{"formula": "zinc-blende aluminum monophosphide", "sg": "No. 216", "case": "substitutional gadolinium impurity at the aluminum site (Gd_Al)", "xc": "HSE", "remark": "not converged with the cell's size; a charge may not be stable; 4f levels left out", "E(+/2+) - E_VBM [eV]": 0.09, "E_CBM - E(+/2+) [eV]": 2.20}
{"formula": "polar tetragonal (P4mm) PbTiO3(001) slab between the (001) faces of two short-circuited platinum electrodes", "case": "17 cation planes thick, ending in PbO, fcc Pt strained to fit the film, abrupt single-domain model, with Ba in place of all the outermost cations at its top interface, polarized toward the top interface", "xc": "r2SCAN+rVV10", "remark": "the same calculation in HSE06 missed its lab check; carriers spilled into the film in r2SCAN+rVV10, so barriers and fields reflect a pinned band edge, not the interface", "electron barrier height for polarization directed away from the interface [eV]": 1.17, "electron injection barrier at the electrode to which the polarization points [eV]": -0.07, "p-type SBH (polarization away from the interface) [eV]": 0.82, "depth of the valence-band maximum below the electrode Fermi level (P toward the interface) [eV]": 2.06}
{"formula": "vacancy-compensated Gd-doped Pca2₁ HfO2, Gd on 6.25% of cation sites and vacancies on 1.56% of O sites", "case": "clamped to the polar phase's (001) plane at 0% biaxial strain, in its own lowest orientation, one quasi-random Hf30Gd2O63 cell", "xc": "DFT-LDA", "remark": "not checked against measurements", "smallest pseudocubic lattice constant [Å]": 4.996, "intermediate pseudocubic lattice constant [Å]": 5.029, "longest edge of the pseudocubic cell [Å]": 5.199}
{"formula": "amorphous Ga-Zn-O with Ga:Zn = 1:2", "case": "nearest metal to an H on metal at an O vacancy holding one H (charge +1)", "xc": "HSE06 ΔSCF on r2SCAN geometries", "remark": "not checked against measurements; a learned potential made the glass; without the cell's charged background, about 0.2 eV higher per unit of positive charge; some sites include a lasting rearrangement of the glass", "Zn 2p CLS (min. of 5 Zn sites, site BE minus average Zn BE in the defect-free film) [eV]": -0.04, "Zn 2p core-level binding energy shift relative to the Zn average in the defect-free film (maximum over 5 sites where the atom is Zn) [eV]": 0.55}
{"formula": "conversion of adsorbed CCHCH2O and adsorbed oxygen into adsorbed CCHCHO and adsorbed OH on Pt(111)", "xc": "r2SCAN+rVV10//rev-vdW-DF2", "remark": "not checked against measurements", "reaction energy with each species adsorbed separately [eV]": -0.54}
{"formula": "GaSb", "sg": "F-43m", "case": "Be on Ga's site at the coherent twin boundary on (111), a rotation twin, charge -1", "xc": "r²SCAN", "Q_Bader(Be), site nearest the fault plane [e]": 1.47, "nearest-neighbor distance of Be on the site nearest the fault plane [Å]": 2.483, "Q_Bader(Be), far from the fault [e]": 1.47, "Be nearest-neighbour distance far from the fault plane [Å]": 2.483}
{"formula": "hydroxylated anatase TiO2(001), with 4.7 terminal OH per nm²", "case": "C atom (in C7H18NSi, which has no bond to the surface; bonded to 2 H and 2 C; one of 2 alike) of reacted trimethyl(pyrrolidino)silane (turned into C7H18NSi (with H from the slab, with no bond to the surface)), coverage 0.78 per nm²", "xc": "HSE06 ΔSCF on r2SCAN+rVV10 geometries", "remark": "its lab check passed, but had no case like this; the real surface's full reconstruction is left out; other products may be lower", "C 1s BE (vs. E_vac of the adsorbate-free surface, one-point calibration to experiment) [eV]": 291.01}
{"formula": "clean 2×1-reconstructed Si(001) surface", "case": "band of the Ge-H stretch of GeH bonded to three Si (one mode per cell) at the reacting site after the step H2O(g) → OH* + H* (at neighbouring atoms of two dimers in one row (bare Ge and bare Ge)), 2.4 nm² cell", "xc": "GGA-PBEsol", "remark": "the product may have lower forms", "average length of the bonds undergoing the stretching vibration [Å]": 1.541}
{"formula": "bare Ta(110)", "case": "surface Ta atom (bonded to H and 10 Ta, and to Si of the adsorbate; 0.1 Å above the adsorbate-free surface's top heavy atom; Ta-Ta 2.85 to 3.37 Å, Ta-adsorbate Si 2.93 Å; one of 2 alike) beside reacted Si2H6 (split into H2Si2 (on Ta) and 4 × H (on Ta)), coverage 0.81 per nm²", "xc": "RPBE ΔSCF on r2SCAN+rVV10 geometries", "remark": "its lab check passed, but had no case like this; other products may be lower", "Ta 4f7/2 BE (vs. EF, one-point calibration to experiment) [eV]": 22.12, "EB(Ta 4f7/2) − EB(substrate Ta 4f7/2) [eV]": 0.55}
{"formula": "baddeleyite-type hafnium(IV) oxide", "case": "barium-tantalum pair (Ba_Hf–Ta_Hf), charge -2, spin 1/2, about C1 symmetry, nucleus: O with 1 Ta at 2.06 Å and 2 Hf at 2.08 to 2.14 Å, 2.06 Å from the atom with the most spin", "xc": "PBEsol on HSE06 geometries", "Fermi contact hyperfine coupling a_iso of ¹⁷O [MHz]": 3.52, "¹⁷O dipolar hyperfine coupling T (A∥ = a_iso + 2T) [MHz]": -3.05, "¹⁷O quadrupolar coupling constant CQ [MHz]": 1.77, "net unpaired spin inside the atomic Voronoi polyhedron [electrons]": 0.037}
{"formula": "AlTa2C", "sg": "No. 194", "case": "iron diffusing by the vacancy mechanism, on Al's site, paired with a vacancy of Al", "xc": "r²SCAN", "remark": "not checked against measurements; activation energies built on it missed their lab check", "activation energy for migration within the (001) plane [eV]": 0.81, "highest saddle-point energy for solute jumps, relative to the most stable solute–vacancy pair [eV]": 0.81}
{"formula": "aniline adsorbed on α-quartz SiO2(0001) with 9.7 F per nm²", "case": "coverage 0.70 per nm², intact", "xc": "r2SCAN+rVV10", "shortest N-Si bond length between adsorbate and surface [Å]": 2.09, "d_min(H···F) for N-H···F hydrogen bonds donated by the adsorbate [Å]": 2.11, "largest change in d(C–N) from the free to the adsorbed molecule [Å]": 0.053, "largest change in d(N–H) from the free to the adsorbed molecule [Å]": 0.012, "largest C-C bond length change upon adsorption [Å]": -0.011}